Computed values

r2SCAN+rVV10 gives BNO4 (space group Cc) a shear modulus G of 9 GPa and a modulus of elasticity of 25 GPa.
r2SCAN+rVV10 predicts that Bi2Se3 (space group Fddd) has a shear modulus G of 19 GPa and a modulus of elasticity of 47 GPa. Measurements on Bi2Se3 (R-3m) find a Young's modulus of 70 GPa (film, on c-plane sapphire, approximate, Berkovich nanoindentation).